Mn6GaGe in P4/mmm, +2% biaxial strain in the (100) plane by r2SCAN+rVV10 → theoretical E_g 0.00 eV
C14H12Ag2F6N4O4 in P-1 by rVV10 → theoretical E_g 2.74 eV
BiAuCs2 in Cmcm, +1.5% biaxial strain in the (001) plane by DD-RSH-CAM → theoretical E_g 1.40 eV
TiTe3Se in Ama2, on the lattice of HfTe3Se by MS2 → theoretical E_g 0.00 eV